Task: estimate the r2SCAN result for InP (F-43m) with Sb replacing 1.56% of the P atoms (3.1×10²⁰ cm⁻³) (neutral impurity under periodic boundary conditions, site-symmetry group -43m, cell constrained to the undoped r2SCAN+rVV10 lattice) (remark: not checked against measurements).
Answer: average Sb nearest-neighbor distance 2.737 angstrom, deviation of the antimony position from the ideal site 0.00 angstrom and mean nearest-neighbour distance at the substitution site in the pristine host 2.549 angstrom